Computed values

We ran HSE06 ΔSCF on r²SCAN+rVV10 geometries on a Cl atom (bonded to Ta; Cl-Ta 2.23 Å) of intact adsorbed TaCl5 on low-cristobalite SiO<sub>2</sub>(101) with surface fluorine at an areal density of 4.9 nm⁻² (coverage 0.61 per nm²) (remark: its lab check passed, but had no case like this) and found that its Cl 2p3/2 core-level binding energy (CLBE, from the surface's pre-adsorption vacuum level, aligned to one measured peak) is 206.14 eV.